Relaxed structures from a DFT study of interstitial Cu at the Se core of the 30° Shockley partial in ZnSe (F-43m)

They can include metastable forms and reference structures, such as a clean host or a free molecule. Learned potentials proposed many of the starting structures, and made any amorphous part.

The defect in the dipole's cell (CuSe288Zn288), relaxed in r2SCAN:
577
Lattice="21.4935 -19.6491 0.9503 20.2659 19.6491 -1.1305 0 0 16.0278" pbc="T T T"
Zn 27.234 10.254 -0.515
Se 27.231 12.684 -0.473
Se 15.679 6.097 -0.387
Se 22.66 6.132 -0.351
Zn 24.953 6.974 -0.411
Se 17.984 9.376 -0.38
Se 24.933 9.414 -0.427
Zn 13.329 10.172 -0.444
Zn 20.297 10.204 -0.375
Se 13.358 12.645 -0.438
Se 20.313 12.658 -0.352
Zn 15.686 13.454 -0.364
Zn 22.627 13.495 -0.38
Zn 22.724 3.686 -0.27
Zn 17.994 6.918 -0.35
Se 22.666 15.944 -0.311
Zn 18.074 16.753 -0.267
Se 25.249 -0.422 -0.07
Zn 20.621 0.407 -0.085
Zn 27.497 0.463 -0.091
Zn 13.755 0.392 0.012
Se 23.121 -3.682 0.095
Zn 18.463 -2.871 0.094
Zn 25.431 -2.879 0.12
Se 16.173 -3.702 0.167
Se 30.207 -3.632 0.232
Zn 30.19 -6.132 0.321
Se 11.556 -0.586 0.317
Se 13.928 -6.988 0.355
Zn 11.588 -3.002 0.417
Zn 9.283 -6.17 0.558
Se 9.274 -3.749 0.639
Zn 32.559 -2.92 0.573
Se 37.235 -3.73 0.661
Zn 4.718 -2.86 0.768
Se 39.691 -0.434 0.808
Se 4.793 -0.411 0.879
Se 32.772 -0.424 0.854
Zn 37.411 0.407 0.857
Zn 9.368 0.343 0.974
Zn 2.527 0.432 0.955
Se 37.579 2.856 1.06
Zn 5.103 3.683 1.188
Zn 33.08 3.791 1.204
Se 9.805 2.784 1.291
Se 33.063 6.209 1.276
Zn 30.745 0.668 1.402
Zn 7.511 6.898 1.374
Se 30.752 3.035 1.452
Se 12.161 6.037 1.518
Zn 28.408 7.029 1.462
Se 28.403 9.454 1.476
Zn 26.083 13.511 1.546
Zn 12.175 3.539 1.567
Se 26.127 6.162 1.589
Zn 14.478 6.879 1.605
Se 14.493 9.352 1.567
Se 21.464 9.394 1.626
Zn 16.812 10.177 1.621
Zn 23.77 10.229 1.584
Se 16.841 12.641 1.639
Se 23.774 12.672 1.613
Se 16.951 2.844 1.712
Se 23.897 2.859 1.742
Zn 19.249 3.669 1.74
Zn 26.161 3.725 1.662
Se 19.182 6.12 1.66
Zn 21.486 6.945 1.651
Zn 19.161 13.471 1.657
Se 19.213 15.928 1.727
Zn 21.536 16.774 1.706
Se 21.791 -0.419 1.935
Se 28.71 -0.41 1.937
Zn 17.188 0.4 1.936
Zn 24.071 0.415 1.916
Se 14.93 -0.441 2.008
Se 24.242 -16.767 2.101
Zn 19.633 -15.949 2.134
Se 19.635 -3.686 2.105
Se 26.64 -3.673 2.144
Zn 21.936 -2.87 2.086
Se 19.698 -13.498 2.209
Se 26.654 -13.503 2.21
Zn 22.019 -12.671 2.185
Se 22.04 -10.216 2.21
Zn 24.36 -9.404 2.22
Se 17.388 -6.954 2.243
Se 24.354 -6.943 2.189
Zn 19.694 -6.135 2.185
Zn 26.675 -6.145 2.231
Zn 15.002 -2.885 2.17
Zn 28.966 -2.896 2.192
Zn 15.122 -12.653 2.298
Se 29.017 -10.266 2.301
Se 15.106 -10.221 2.341
Zn 17.415 -9.397 2.256
Se 31.356 -6.963 2.343
Zn 31.338 -9.45 2.391
Zn 12.768 -6.202 2.381
Se 12.755 -3.79 2.387
Zn 10.455 -9.397 2.493
Se 10.445 -6.972 2.546
Zn 33.692 -6.189 2.51
Se 33.739 -3.71 2.578
Zn 8.138 -2.816 2.647
Se 5.837 -3.707 2.749
Zn 36.089 -2.911 2.668
Se 36.237 -0.443 2.847
Zn 40.854 0.415 2.821
Se 8.239 -0.446 2.914
Zn 6.02 0.375 2.875
Zn 33.99 0.455 2.88
Se 1.377 -0.416 2.951
Zn 36.473 3.708 3.076
Se 6.258 2.844 3.181
Se 34.149 2.884 3.186
Zn 8.656 3.507 3.335
Zn 31.907 7.021 3.298
Se 8.67 6.029 3.377
Zn 29.555 3.826 3.472
Se 29.586 6.237 3.452
Zn 10.985 6.875 3.5
Se 11.004 9.36 3.456
Zn 27.237 10.261 3.492
Se 27.237 12.692 3.533
Se 13.429 2.788 3.608
Se 15.686 6.098 3.617
Zn 24.955 6.977 3.597
Se 17.988 9.378 3.627
Se 24.937 9.418 3.581
Zn 13.328 10.172 3.561
Zn 20.3 10.207 3.631
Se 13.358 12.645 3.568
Zn 15.686 13.455 3.642
Zn 22.63 13.499 3.625
Se 27.333 2.891 3.67
Zn 15.726 3.635 3.689
Zn 22.725 3.689 3.737
Se 22.662 6.135 3.657
Zn 17.998 6.92 3.656
Se 20.316 12.66 3.655
Se 22.671 15.948 3.698
Zn 18.075 16.754 3.739
Se 20.438 2.855 3.757
Se 11.456 -0.533 3.908
Se 25.25 -0.421 3.937
Zn 20.627 0.41 3.928
Zn 27.498 0.464 3.915
Se 18.349 -0.422 3.954
Zn 13.663 0.319 3.987
Se 20.764 -16.78 4.127
Zn 23.094 -15.946 4.107
Se 23.123 -3.681 4.102
Zn 18.464 -2.87 4.105
Zn 25.432 -2.879 4.127
Se 23.167 -13.489 4.183
Zn 18.562 -12.67 4.221
Zn 25.497 -12.677 4.206
Se 25.526 -10.213 4.226
Zn 20.882 -9.401 4.214
Se 20.864 -6.949 4.19
Se 27.864 -6.941 4.246
Zn 23.176 -6.139 4.185
Se 16.176 -3.697 4.18
Se 30.207 -3.631 4.238
Se 16.246 -13.5 4.289
Se 18.568 -10.222 4.253
Zn 27.856 -9.418 4.285
Zn 16.224 -6.138 4.252
Zn 30.19 -6.131 4.326
Zn 13.948 -9.418 4.361
Se 13.932 -6.991 4.376
Zn 11.574 -2.862 4.38
Se 11.625 -10.202 4.479
Zn 9.284 -6.131 4.566
Se 9.272 -3.715 4.634
Zn 32.559 -2.92 4.58
Se 37.236 -3.729 4.668
Zn 4.723 -2.852 4.768
Se 39.693 -0.433 4.814
Se 4.812 -0.4 4.884
Se 32.772 -0.424 4.862
Zn 37.412 0.407 4.864
Zn 2.541 0.431 4.961
Se 37.58 2.856 5.067
Zn 5.097 3.694 5.163
Zn 33.08 3.791 5.211
Se 33.064 6.208 5.283
Zn 7.504 6.923 5.338
Zn 30.745 0.668 5.41
Se 9.894 2.769 5.397
Se 30.753 3.036 5.46
Se 12.183 6.087 5.525
Zn 28.41 7.034 5.469
Se 28.406 9.459 5.483
Zn 26.091 13.521 5.547
Zn 12.203 3.612 5.556
Se 26.129 6.164 5.596
Zn 14.502 6.902 5.607
Se 14.502 9.37 5.574
Se 21.468 9.399 5.633
Zn 16.821 10.187 5.627
Zn 23.774 10.236 5.59
Se 16.845 12.649 5.646
Se 23.781 12.681 5.62
Se 16.95 2.848 5.718
Se 23.899 2.861 5.75
Zn 19.25 3.669 5.746
Zn 26.163 3.728 5.669
Se 19.184 6.122 5.667
Zn 21.488 6.949 5.658
Zn 19.165 13.476 5.663
Se 19.216 15.933 5.735
Zn 21.538 16.778 5.712
Zn 10.281 0.294 5.784
Se 21.797 -0.419 5.945
Se 28.711 -0.409 5.944
Zn 17.162 0.403 5.934
Zn 24.076 0.417 5.925
Se 14.895 -0.435 5.998
Se 24.241 -16.764 6.104
Zn 19.634 -15.949 6.139
Se 19.641 -3.687 6.113
Zn 21.94 -2.87 6.094
Se 19.699 -13.498 6.216
Se 26.65 -13.492 6.207
Zn 22.02 -12.671 6.19
Se 22.041 -10.215 6.216
Zn 24.361 -9.403 6.224
Se 17.394 -6.956 6.249
Se 24.355 -6.942 6.195
Zn 19.698 -6.136 6.193
Zn 26.676 -6.144 6.236
Se 26.641 -3.672 6.151
Zn 14.997 -2.874 6.177
Zn 28.966 -2.895 6.199
Zn 15.123 -12.656 6.306
Se 29.015 -10.248 6.295
Zn 17.419 -9.399 6.263
Se 31.357 -6.959 6.349
Se 15.11 -10.225 6.351
Zn 31.341 -9.445 6.394
Zn 12.758 -6.162 6.377
Se 12.729 -3.739 6.352
Zn 10.458 -9.389 6.497
Se 10.445 -6.962 6.548
Zn 33.693 -6.187 6.517
Se 33.74 -3.708 6.585
Zn 8.163 -2.853 6.666
Zn 36.09 -2.91 6.675
Se 5.847 -3.689 6.756
Zn 40.855 0.416 6.826
Se 8.208 -0.421 6.909
Se 36.238 -0.442 6.854
Zn 5.97 0.468 6.873
Zn 33.991 0.455 6.886
Se 1.38 -0.412 6.956
Zn 36.474 3.707 7.083
Se 6.263 2.902 7.174
Se 34.15 2.885 7.192
Zn 8.653 3.656 7.301
Zn 31.908 7.023 7.304
Se 8.658 6.125 7.365
Zn 29.555 3.828 7.479
Se 29.587 6.239 7.459
Zn 10.998 6.897 7.508
Se 11.009 9.378 7.466
Zn 27.239 10.266 7.498
Se 27.239 12.7 7.539
Se 13.445 2.833 7.613
Se 15.692 6.111 7.627
Zn 24.956 6.98 7.603
Se 17.991 9.384 7.634
Se 24.939 9.422 7.587
Zn 13.334 10.18 7.569
Zn 20.304 10.211 7.638
Se 13.361 12.652 7.576
Zn 22.633 13.503 7.631
Se 27.334 2.893 7.678
Zn 15.754 3.654 7.702
Zn 22.726 3.69 7.744
Se 22.664 6.137 7.664
Zn 18.005 6.928 7.665
Se 20.32 12.665 7.662
Zn 15.69 13.458 7.65
Se 22.675 15.954 7.704
Zn 18.077 16.756 7.746
Se 20.438 2.856 7.764
Se 18.342 -0.422 7.947
Se 25.251 -0.42 7.946
Zn 20.622 0.41 7.931
Zn 27.499 0.465 7.923
Se 11.466 -0.458 7.975
Zn 13.712 0.403 7.974
Se 20.764 -16.779 8.133
Zn 23.092 -15.943 8.109
Se 23.124 -3.681 8.111
Zn 18.464 -2.869 8.107
Zn 25.434 -2.879 8.134
Se 23.168 -13.487 8.189
Zn 18.563 -12.67 8.228
Zn 25.497 -12.673 8.207
Se 25.526 -10.21 8.231
Zn 20.884 -9.402 8.222
Se 20.867 -6.949 8.199
Zn 23.179 -6.139 8.192
Se 16.176 -3.7 8.178
Se 30.208 -3.629 8.245
Se 16.247 -13.5 8.297
Se 18.57 -10.222 8.261
Zn 27.856 -9.413 8.286
Se 27.865 -6.937 8.252
Zn 16.226 -6.141 8.254
Zn 30.191 -6.129 8.333
Zn 11.557 -2.864 8.334
Zn 13.947 -9.411 8.361
Se 13.929 -6.98 8.364
Se 11.626 -10.199 8.483
Zn 9.291 -6.143 8.569
Zn 32.56 -2.918 8.586
Se 9.278 -3.713 8.654
Se 37.237 -3.726 8.675
Zn 4.724 -2.842 8.771
Se 39.695 -0.432 8.82
Se 4.818 -0.386 8.883
Se 32.773 -0.423 8.868
Zn 37.414 0.407 8.871
Zn 2.537 0.434 8.967
Zn 9.398 0.379 8.981
Se 37.581 2.856 9.075
Zn 5.085 3.706 9.169
Zn 33.081 3.792 9.217
Se 9.794 2.817 9.332
Se 33.065 6.21 9.289
Zn 30.746 0.669 9.416
Zn 7.491 6.951 9.352
Se 30.753 3.037 9.466
Se 12.163 6.053 9.532
Zn 28.41 7.034 9.475
Se 28.406 9.46 9.489
Zn 12.17 3.561 9.558
Se 26.129 6.165 9.603
Zn 14.484 6.887 9.615
Se 14.496 9.359 9.581
Se 21.469 9.399 9.64
Zn 16.815 10.181 9.634
Zn 23.775 10.235 9.597
Se 23.781 12.682 9.627
Zn 26.089 13.52 9.554
Se 16.955 2.847 9.729
Zn 26.162 3.727 9.676
Se 19.185 6.122 9.676
Zn 21.489 6.949 9.666
Se 16.844 12.645 9.653
Zn 19.164 13.474 9.67
Se 19.217 15.932 9.742
Zn 21.538 16.778 9.72
Se 23.898 2.861 9.757
Zn 19.255 3.67 9.755
Zn 17.17 0.401 9.93
Zn 24.071 0.416 9.931
Se 14.899 -0.437 9.979
Se 21.791 -0.419 9.95
Se 28.712 -0.409 9.952
Se 24.236 -16.761 10.109
Zn 19.635 -15.949 10.146
Se 19.637 -3.686 10.119
Zn 21.937 -2.87 10.101
Se 19.701 -13.498 10.223
Se 26.646 -13.483 10.215
Zn 22.021 -12.671 10.197
Se 22.043 -10.216 10.224
Zn 24.363 -9.404 10.232
Se 24.357 -6.942 10.203
Zn 19.697 -6.136 10.199
Zn 26.677 -6.144 10.244
Se 26.642 -3.672 10.158
Zn 14.999 -2.883 10.171
Zn 28.968 -2.895 10.206
Zn 15.123 -12.651 10.312
Se 29.012 -10.227 10.306
Zn 17.419 -9.398 10.269
Se 17.391 -6.954 10.255
Se 12.723 -3.737 10.324
Se 15.108 -10.219 10.353
Zn 31.341 -9.437 10.403
Se 31.358 -6.953 10.357
Zn 12.761 -6.165 10.366
Zn 10.459 -9.393 10.502
Zn 33.695 -6.184 10.525
Se 10.448 -6.963 10.554
Se 33.74 -3.705 10.593
Zn 8.157 -2.87 10.687
Zn 36.09 -2.909 10.682
Se 5.842 -3.687 10.763
Zn 40.856 0.416 10.834
Se 8.183 -0.421 10.915
Se 36.237 -0.441 10.86
Zn 5.93 0.45 10.913
Zn 33.991 0.456 10.893
Se 1.383 -0.411 10.963
Zn 36.474 3.709 11.09
Se 6.23 2.891 11.184
Se 34.15 2.885 11.199
Zn 8.597 3.663 11.293
Zn 31.908 7.021 11.31
Se 8.646 6.128 11.368
Zn 29.555 3.827 11.485
Se 29.587 6.238 11.465
Zn 10.992 6.89 11.514
Se 11.007 9.372 11.472
Zn 27.237 10.26 11.505
Se 27.235 12.694 11.546
Se 13.428 2.806 11.614
Se 15.682 6.101 11.632
Zn 24.955 6.978 11.611
Se 17.987 9.379 11.641
Se 24.936 9.419 11.594
Zn 13.332 10.176 11.576
Zn 20.3 10.207 11.645
Se 13.36 12.649 11.583
Zn 22.63 13.498 11.64
Se 27.333 2.892 11.684
Zn 15.74 3.644 11.706
Se 22.662 6.134 11.671
Zn 17.998 6.922 11.671
Se 20.317 12.661 11.669
Zn 15.688 13.456 11.657
Se 22.671 15.949 11.712
Se 11.505 -0.554 11.836
Se 20.437 2.853 11.773
Zn 22.725 3.687 11.752
Zn 18.075 16.755 11.753
Zn 20.615 0.407 11.937
Zn 27.498 0.464 11.93
Se 18.331 -0.422 11.955
Se 25.25 -0.422 11.951
Zn 13.737 0.382 11.973
Se 20.764 -16.779 12.141
Zn 23.092 -15.942 12.119
Se 23.124 -3.683 12.117
Zn 18.46 -2.87 12.113
Zn 25.434 -2.88 12.142
Se 23.167 -13.487 12.198
Zn 18.564 -12.67 12.235
Zn 25.495 -12.673 12.221
Se 25.526 -10.21 12.242
Zn 20.884 -9.403 12.229
Se 20.866 -6.95 12.205
Zn 23.179 -6.14 12.2
Se 16.166 -3.695 12.183
Se 16.247 -13.498 12.302
Se 18.57 -10.222 12.267
Zn 27.854 -9.409 12.303
Se 27.864 -6.934 12.263
Zn 16.223 -6.14 12.26
Zn 30.191 -6.128 12.342
Se 30.208 -3.628 12.253
Zn 13.946 -9.407 12.364
Se 13.923 -6.973 12.365
Zn 11.585 -2.946 12.365
Se 11.626 -10.201 12.489
Zn 9.286 -6.16 12.577
Zn 32.56 -2.918 12.594
Se 9.281 -3.728 12.66
Se 37.236 -3.728 12.682
Zn 4.72 -2.854 12.789
Se 39.692 -0.432 12.825
Se 4.803 -0.399 12.914
Se 32.773 -0.422 12.875
Zn 9.421 0.419 12.905
Zn 37.412 0.408 12.877
Zn 2.526 0.433 12.983
Se 37.581 2.857 13.081
Zn 5.08 3.699 13.196
Zn 33.081 3.792 13.224
Se 9.789 2.834 13.304
Se 33.064 6.209 13.296
Zn 30.745 0.668 13.424
Zn 7.491 6.94 13.372
Se 30.753 3.036 13.473
Se 12.161 6.048 13.537
Zn 28.409 7.03 13.482
Se 28.404 9.456 13.496
Zn 12.171 3.559 13.563
Se 26.128 6.162 13.61
Zn 14.482 6.883 13.624
Se 14.493 9.354 13.588
Se 21.466 9.396 13.647
Zn 16.813 10.178 13.641
Zn 23.772 10.233 13.605
Se 23.78 12.679 13.634
Zn 26.09 13.517 13.566
Se 16.945 2.841 13.734
Zn 26.162 3.725 13.682
Se 19.18 6.118 13.682
Zn 21.485 6.946 13.672
Se 16.841 12.641 13.66
Zn 19.16 13.471 13.677
Se 19.211 15.928 13.748
Zn 21.532 16.775 13.728
Se 23.898 2.859 13.764
Zn 19.248 3.666 13.761
Zn 17.169 0.397 13.949
Zn 24.071 0.415 13.936
Se 14.887 -0.439 14.01
Se 21.79 -0.421 13.954
Se 28.711 -0.409 13.958
Se 24.23 -16.764 14.121
Se 19.634 -3.687 14.123
Zn 21.935 -2.872 14.106
Cu 11.497 -0.586 14.089
Zn 19.635 -15.948 14.154
Se 19.7 -13.497 14.231
Se 26.645 -13.49 14.228
Zn 22.022 -12.672 14.207
Se 22.042 -10.216 14.232
Zn 24.363 -9.405 14.244
Se 24.356 -6.944 14.212
Zn 19.695 -6.137 14.205
Se 26.641 -3.674 14.167
Zn 15.005 -2.891 14.191
Zn 28.966 -2.895 14.214
Zn 15.122 -12.652 14.317
Se 29.012 -10.236 14.317
Zn 17.417 -9.398 14.275
Se 17.389 -6.955 14.26
Zn 26.677 -6.147 14.256
Se 15.106 -10.219 14.357
Zn 31.341 -9.444 14.413
Se 31.357 -6.958 14.365
Zn 12.765 -6.19 14.387
Se 12.732 -3.759 14.373
Zn 10.458 -9.401 14.51
Zn 33.693 -6.187 14.532
Se 10.447 -6.974 14.56
Se 33.74 -3.708 14.6
Zn 8.17 -2.861 14.699
Zn 36.09 -2.91 14.689
Se 5.852 -3.691 14.771
Zn 40.847 0.416 14.841
Se 8.233 -0.416 14.874
Se 36.238 -0.442 14.867
Zn 5.964 0.423 14.931
Zn 33.991 0.456 14.901
Se 1.369 -0.415 14.971
Zn 36.473 3.709 15.097
Se 6.241 2.873 15.194
Se 34.149 2.885 15.206
Zn 8.614 3.629 15.321
Zn 31.907 7.02 15.318
Se 8.652 6.102 15.379
Zn 29.554 3.826 15.492
Se 29.586 6.236 15.473
Zn 10.992 6.879 15.527
Se 11.006 9.363 15.479
Se 13.42 2.801 15.622
Se 27.333 2.891 15.691
Zn 15.735 3.639 15.715
Se 20.436 2.853 15.778
Se 18.34 -0.424 15.964
Zn 23.093 -15.944 16.135
Se 20.763 -16.78 16.15
Se 23.168 -13.489 16.207
Zn 18.562 -12.669 16.242
Zn 25.5 -12.679 16.237
Zn 20.881 -9.402 16.236
Se 20.863 -6.949 16.211
Zn 23.175 -6.139 16.206
Se 16.245 -13.497 16.309
Se 18.567 -10.221 16.274
Se 25.527 -10.216 16.251
Zn 27.858 -9.424 16.319
Se 27.865 -6.945 16.272
Zn 16.223 -6.145 16.269
Zn 13.946 -9.418 16.374
Se 11.624 -10.203 16.499
